Calculated properties

As measured, CuPd (CsCl type, Pm-3m) has a = 2.99 Å. With PBE, we obtain for B2 CuPd in Pm-3m (1 + 1 superlattice) a density of 10.30 g/cm³, a mean distance to the nearest neighbour of 2.611 Å, a lattice constant a of 3.015 Å, a mean distance from Pd to its 12 nearest neighbours of 2.746 Å and a mean distance from Cu to its 12 nearest neighbours of 2.746 Å.

Calculations on AlGaAs2 in P3m1 (3 + 3 superlattice) with PBEsol yield a density of 4.452 g/cm³, a mean distance to the nearest neighbour of 2.460 Å, a lattice constant a of 4.010 Å, a lattice constant c of 19.81 Å, a mean distance from Ga to its 4 nearest neighbours of 2.464 Å and a mean distance from Al to its 4 nearest neighbours of 2.461 Å.

Calculations on CuAu-ordered Ga2SbAs (1 + 1 superlattice) with PBE yield a density of 5.184 g/cm³, a mean distance to the nearest neighbour of 2.569 Å, a lattice constant a of 4.240 Å, a lattice constant c of 5.990 Å, a mean distance from Sb to its 4 nearest neighbours of 2.652 Å and a mean distance from As to its 4 nearest neighbours of 2.541 Å.

With PBEsol, we obtain for Zn2SeS in P3m1 (4 + 4 superlattice) a density of 4.829 g/cm³, a mean distance to the nearest neighbour of 2.364 Å, a lattice constant a of 3.884 Å, a lattice constant c of 25.46 Å, a mean distance from S to its 4 nearest neighbours of 2.348 Å and a mean distance from Se to its 4 nearest neighbours of 2.416 Å.

With r2SCAN, we obtain for AlBSb2 in P-4m2 a density of 4.933 g/cm³, a mean distance to the nearest neighbour of 2.432 Å, a lattice constant a of 4.008 Å, a lattice constant c of 5.895 Å and a mean distance from Al to its 4 nearest neighbours of 2.615 Å.

With r2SCAN+D3(BJ), we obtain for Sb2TaNbC4 in P3m1 (1 + 1 superlattice) a density of 6.386 g/cm³, a mean distance to the nearest neighbour of 2.097 Å, a lattice constant a of 3.379 Å, a lattice constant c of 14.87 Å, a mean distance from Nb to its 4 nearest neighbours of 2.047 Å and a mean distance from Ta to its 4 nearest neighbours of 2.048 Å.

Calculations on Ta2Ti2Si3Ge in Pmm2 (2 + 2 superlattice) with PBEsol yield a density of 8.411 g/cm³, a mean distance to the nearest neighbour of 2.555 Å, a lattice constant a of 4.546 Å, a lattice constant b of 7.472 Å, a lattice constant c of 7.144 Å and a mean distance from Ti to its 12 nearest neighbours of 2.797 Å.

With PBE, we obtain for AlInPAs in R3m a density of 4.127 g/cm³, a mean distance to the nearest neighbour of 2.453 Å, a lattice constant a of 4.134 Å, a lattice constant c of 20.20 Å and a mean distance from In to its 4 nearest neighbours of 2.583 Å.

With PBE, we obtain for Fe2Pt4CuNi in P4/mmm (1 + 1 superlattice) (remark: not the ground state) a density of 15.15 g/cm³, a mean distance to the nearest neighbour of 2.665 Å, a lattice constant a of 5.523 Å, a lattice constant c of 3.644 Å, a mean distance from Ni to its 12 nearest neighbours of 2.693 Å and a mean distance from Cu to its 12 nearest neighbours of 2.709 Å.

With PBE, we obtain for SnSiGe in Pmna (2 + 2 superlattice) a density of 4.628 g/cm³, a mean distance to the nearest neighbour of 2.508 Å, a lattice constant a of 12.66 Å, a lattice constant b of 8.327 Å, a lattice constant c of 5.974 Å and a mean distance from Si to its 4 nearest neighbours of 2.481 Å.

Calculations on CoNiSi4 in P4/nmm (2 + 2 superlattice) with PBE yield a density of 4.886 g/cm³, a mean distance to the nearest neighbour of 2.313 Å, a lattice constant a of 3.799 Å, a lattice constant c of 10.83 Å, a mean distance from Ni to its 8 nearest neighbours of 2.346 Å and a mean distance from Co to its 8 nearest neighbours of 2.320 Å.

Calculations on In4AsPSb2 in Pc (2 + 2 superlattice) with r2SCAN yield a density of 5.402 g/cm³, a mean distance to the nearest neighbour of 2.653 Å, a lattice constant a of 7.710 Å, a lattice constant b of 8.892 Å, a lattice constant c of 7.686 Å and a β of the conventional cell of 109.3 °.